Computed values

When SrTiO3 in the perovskite structure with 4 Ca and 4 Zr substituting for Sr and Ti, respectively, per 8 f.u. (one quasi-random cell, stress-free, space group P1, pseudocubic axes a ≤ b ≤ c) is calculated with GGA-PBEsol (remark: not checked against measurements; the perovskite cell's tilts and polarity may come from its cation order; the cell is polar, so this may be a frozen ferroelectric's response; omits the quantum motion that keeps real SrTiO3 non-polar; includes local shifts around the defects), the polarization P from ionic displacements and formal charges is 7.4 μC/cm2.

We ran LDA on perovskite-type BaTiO3 co-doped on the Ti sublattice with 1 In and 1 Ta per 8 formula units (lowest arrangement found, stress-free, space group Cm, pseudocubic axes a ≤ b ≤ c) (remark: not checked against measurements; the cell is polar, so this may be a frozen ferroelectric's response; includes local shifts around the defects) and found that its polarization P from ionic displacements and formal charges is 16.9 μC/cm2.

We ran GGA-PBEsol on anatase TiO2 with 1 La for Ti and 1 interstitial Li in 16 formula units (lowest arrangement found, stress-free, space group P1, the ideal anatase cell's axes a ≤ b) (remark: not checked against measurements; the cell is polar, so this may be a frozen ferroelectric's response; includes local shifts around the defects) and found that its polarization P from ionic displacements and formal charges is 3.6 μC/cm2.

We ran r2SCAN+rVV10 on perovskite-type BaTiO3 containing 2 K on Ba sites and 2 Nb on Ti sites per 8 formula units (one quasi-random cell, stress-free, space group Cm, pseudocubic axes a ≤ b ≤ c) (remark: not checked against measurements; the cell is polar, so this may be a frozen ferroelectric's response; includes local shifts around the defects) and found that its polarization P from ionic displacements and formal charges is 19.8 μC/cm2.

We ran LDA on perovskite-type SrZrO3 with 2 Er on the Zr sublattice and 1 vacancy on the O sublattice per 8 formula units (lowest arrangement found, stress-free, space group Pm, pseudocubic axes a ≤ b ≤ c) (remark: not checked against measurements; the cell is polar, so this may be a frozen ferroelectric's response; includes local shifts around the defects) and found that its polarization P from ionic displacements and formal charges is 3.3 μC/cm2.

We ran GGA-PBEsol on perovskite-type SrZrO3 with 2 Na on the Sr sublattice and 1 vacancy on the O sublattice per 8 formula units (lowest arrangement found, stress-free, space group Pm, pseudocubic axes a ≤ b ≤ c) (remark: not checked against measurements; the cell is polar, so this may be a frozen ferroelectric's response; includes local shifts around the defects) and found that its polarization P from ionic displacements and formal charges is 6.4 μC/cm2.

When perovskite BaTiO3 with 1 Ga for Ti and 1 interstitial H in 8 formula units (lowest arrangement found, stress-free, space group P1, pseudocubic axes a ≤ b ≤ c) is calculated with LDA (remark: not checked against measurements; the cell is polar, so this may be a frozen ferroelectric's response; includes local shifts around the defects), the polarization P from ionic displacements and formal charges is 13.6 μC/cm2.

When perovskite BaTiO3 with 2 K for Ba and 1 O vacancy in 8 formula units (lowest arrangement found, stress-free, space group Cm, pseudocubic axes a ≤ b ≤ c) is calculated with GGA-PBEsol (remark: not checked against measurements; the cell is polar, so this may be a frozen ferroelectric's response; includes local shifts around the defects), the polarization P from ionic displacements and formal charges is 22.1 μC/cm2.